Computed values

1. a-InZnO (In:Zn = 1:5), interstitial H (charge 0; as H on metal; nearest metals Zn at 1.7 Å, Zn at 1.7 Å, Zn at 2.4 Å, Zn at 2.5 Å and Zn at 2.9 Å): LAK on r2SCAN geometries (remark: not checked against measurements; a learned potential made the glass; the structure isn't a minimum in HSE06; this form is never the stable one in HSE06) square root of the second central moment of the full EPR spectrum due to In, Ga and H hyperfine interactions 12.7 mT, residual In, Ga and H hyperfine-induced ESR width without the dominant nucleus (SD of the full spectrum about its centre) 6.2 mT, participation ratio P of the spin distribution (~150-atom cell, whole cell = 1) 0.068
2. gas-phase dissociative ionization e⁻ + AsH2Ph → AsH2 + Ph⁺ + 2 e⁻: B2GP-PLYP-D3(BJ)//ωB97X-D3(BJ) (remark: not checked against measurements) reaction threshold energy from thermochemistry at 0 K 11.31 eV
3. an adatom of Al on free-standing monolayer 2H-WS2: r2SCAN+rVV10+SOC (remark: a shallow level, mostly set by the cell's size; depends on the cell's size; such values missed their lab check) trap level Et − Ev (0/+1) 1.26 eV, trap depth Ec − Et (0/+1) 0.45 eV, vacuum-referenced (+1/0) charge transition level -4.46 eV
4. GaN (P63mc), I1 stacking fault on (0001), under 3% compressive strain along the plane's normal, counting the work against that constant stress: HSE06 on r2SCAN geometries potential energy offset for electrons across the fault, cation-face side minus anion-face side -0.138 eV
5. a free-standing (111) film of 5 cation layers cut from polar orthorhombic (Pca21) Hf0.5Zr0.5O2, polar axis c, Hf and Zr in alternate planes, with 2 × (F⁻ added on the positive face and O replaced by F on the negative face) per 45 Å² cell: r2SCAN+rVV10 (remark: not checked against measurements; it may have no barrier to the lower form; only metastable; the k-mesh can miss a band edge) IP of the P+ surface 6.66 eV, IP on the negative side of the polarization 6.53 eV, electron affinity (EA) on the face with positive polarisation charge 2.52 eV, electron affinity of the negative polar surface 2.40 eV, theoretical Eg (counting any surface states) 4.13 eV
6. 4H-SiC (P63mc), interstitial C next to interstitial O, 4H polytype, charge -1, spin 1/2, about Cs symmetry, nucleus: Si with 4 C at 1.83 to 1.89 Å, 2.61 Å from the atom with the most spin, mean of 2 alike: DD-PBE0 on HSE06 geometries N↑ − N↓ in the atom's Voronoi cell 0.038 electrons
7. P42/nmc-phase ZrO2 with 6.25% Y and 6.25% Ga cation substitution, compensated by vacancies on 3.12% of the O sites, zero stress, one Zr28Y2Ga2O62 special quasirandom structure (SQS): r2SCAN+rVV10 average AIM (Bader) charge of Y 2.27 e, average AIM (Bader) charge of Zr 2.69 e, average AIM (Bader) charge of Ga 1.99 e, average AIM (Bader) charge of O -1.35 e
8. gaseous AuCl(N2), name: chloro(dinitrogen)gold: ωB97M-V without VV10//ωB97X-D3(BJ) dipole moment μ 5.07 D
9. the gas-phase dissociation Ru(EtCp)(CO)2 → Ru(CO)2 + EtCp: r2SCAN-D4//ωB97X-D3(BJ) (remark: not checked against measurements) bond cleavage energy at 0 K 4.03 eV
10. Pd2Si (P-62m), complex of one Si atom on an Pd site and one Pd vacancy: r²SCAN (remark: this method missed its lab check on diffusion in compounds; its lowest form is 2 × Pd vacancy plus Si interstitial; a lower path may exist; may not be converged with the cell's size; may depend on the cell's size; the crystal distorts easily, so it may depend on the cell) activation enthalpy for diffusion parallel to c, ΔHf + ΔHm, at stoichiometry and 300 °C 3.73 eV
11. the reaction MoF5* + H* → MoF4* + HF* on Si-terminated Mo3Si(110): r2SCAN+rVV10//rev-vdW-DF2 (remark: the same calculation in rev-vdW-DF2 missed its lab check; a lower path, on which other bonds change too, may exist) Ea relative to separately adsorbed reactants 1.27 eV
12. gas-phase reaction CH3C(CH2)NH2 → CH2CCH2 + NH3: optB88-vdW//PBE0-D3(BJ) (remark: not checked against measurements) ΔrH(298 K) 123.9 kJ mol⁻¹
13. amorphous multicomponent oxide with In, Ga and Zn cations in a mole ratio of 10:1:1, In atom (bonded to 6 O at 2.15 to 2.27 Å), quenched sample no. 1, free of defects: HSE06 on r2SCAN geometries (remark: such values missed their lab check, which had only other elements; a learned potential made the glass) C_Q(¹¹⁵In) 102 MHz
14. clean (100) surface of silicon with p(2×2) ordering of buckled dimers, C atom (bonded to 3 H and N; one of 3 alike) of intact adsorbed NMe3, adsorbed at an areal density of 0.85/nm²: r2SCAN ΔSCF on r2SCAN+rVV10 geometries (remark: not checked against measurements) core-level C 1s binding-energy shift (relative to C bonded to 3 H and N in gaseous NMe3) -0.03 eV, initial-state part of the C 1s shift (relative to C bonded to 3 H and N in gaseous NMe3) 2.02 eV, final-state (screening) part of the C 1s shift (relative to C bonded to 3 H and N in gaseous NMe3) -2.05 eV
15. Si2N2O in the amorphous state, reaction Si-O + HCl → Si-Cl + H-O of one molecule with one Si-O bond, reaction product for one scissile bond of 1.63 Å, chosen for a low-energy TS, Si under attack linked to 3 O and 1 N, leaving-group O linked to 2 Si at 122° to that bond: r2SCAN+rVV10 (remark: a learned potential made the glass; the attacked bond doesn't fully break) Si···O separation of the attacked centre and the leaving atom 1.93 angstrom, distance of the molecule's chlorine atom from the attacked silicon atom 2.11 angstrom, Cl(molecule)–H(transferred) distance 2.50 angstrom, separation between the departing oxygen and the hydrogen being transferred 0.99 angstrom
16. elementary step NH3* + Br* → NH2* + HBr* on Mo(321): RPBE//rev-vdW-DF2 (remark: only an estimate, as no saddle converged) Ea relative to separately adsorbed reactants 1.59 eV